First-principles data

4H-carborundum (P63mc), S-N pair (S_C–N_i), h configuration on the C sublattice, M(q = 0) = 1 μ_B, M(q = -1) = 0 μ_B, with the q = -1 state metastable; r²SCAN (remark: one charge is never the lowest (negative U); one charge would lose its carrier to a band; such energies were too low in their lab check); E_opt (vertical), electron photoionization to the conduction band from charge -1: 0.21 eV; classical (Franck-Condon) emission energy for radiative hole capture at charge -1: 2.40 eV
freestanding (111)-oriented HfO2 thin film 3 cation layers thick, cut from the ferroelectric orthorhombic Pca2_1 phase, polar c axis, 4 O replaced with F (2 F per O) on each face of a 45 Å² surface cell; r²SCAN+rVV10 (remark: not checked against measurements; it may have no barrier to the lower form; only metastable); average net cation charge from Bader analysis in cation layer 1, counted from the face with positive bound charge: 2.72 e; average net cation charge from Bader analysis in cation layer 2, counted from the face with positive bound charge: 2.67 e; average net cation charge from Bader analysis in cation layer 3, counted from the face with positive bound charge: 2.73 e
gas-phase reaction Pt(CH3)3Cp → Pt(CH3)2 + cyclo[CH(CH3)CHCHCHCH]; PBE0-D3(BJ) (remark: the same calculation in ωB97M-V missed its lab check on main-group barriers); activation entropy at 298 K and 1 bar (one step): -14 J/(mol K)
amorphous In-Ga-Zn oxide (In:Ga:Zn = 1:4:1), Ga atom (bonded to 4 O; to 5 O without the defect; 2.36 Å from the defect) at an O vacancy (charge +2; the missing O was bonded to 2 Ga and 1 Zn; nearest metals Ga at 2.1 Å, Ga at 2.4 Å, Ga at 2.8 Å, Ga at 3.0 Å and Zn at 3.2 Å); HSE06 on r²SCAN geometries (remark: such values missed their lab check; a learned potential made the glass); ⁷¹Ga quadrupolar coupling constant C_Q: 22.4 MHz